low-density amorphous structure of InGaZnO4 at 4.75 grams per cubic centimetre, hydroxyl's O at interstitial H (charge +1) / r²SCAN with half a core hole (remark: such values missed their lab check; a learned potential made the glass; some sites include a lasting rearrangement of the glass) / normalized first moment of the O K-edge XAS (528 to 548 eV, 1 eV broadening, aligned to the measured ZnO peak), averaged across the 3 sites with bonds to 2 In and 1 Zn 539.59 eV / normalized first moment of the O K-edge XAS (528 to 548 eV, 1 eV broadening, aligned to the measured ZnO peak), averaged across the 6 sites with bonds to 1 In and 2 Zn 540.02 eV / mean shift of the O K-edge absorption onset relative to the same atom in the defect-free structure (16 sites) 2.19 eV / edge-onset shift ΔE in the O K-edge absorption spectrum versus the same atom in the defect-free host, lowest of 16 sites 1.38 eV / shift in the O K-edge onset energy relative to the same atom in the defect-free structure, highest value among 16 sites 3.21 eV / 1σ spread in the O K-edge onset shift across 16 sites 0.50 eV